Calculated properties

r2SCAN predicts that one impact of a neutral 25 eV Ar atom on Si(100)-(2×1):Br with one Br per dimer Si atom (incident along the normal, aimed at a point 0.1 Å from the highest atom, which is Br, on a line that passes 0.10 Å from Br 2.1 Å above the top and 0.70 Å from Si at the top, slab at 0 K, at the moment of the greatest force on the projectile) (remark: not checked against measurements; one trajectory, not a mean) has a relative potential energy (reference: substrate at rest, projectile far from the surface) of 17.85 eV.

r2SCAN predicts that one impact of a neutral 14.3 eV Xe atom on clean Pt(111) surface (incident at 45° from the normal, on a line that passes 0.70 Å from Pt at the top and 1.57 Å from Pt at the top, slab at 0 K, at the moment of the greatest force on the projectile) (remark: not checked against measurements; one trajectory, not a mean) has a relative potential energy (reference: substrate at rest, projectile far from the surface) of 7.42 eV.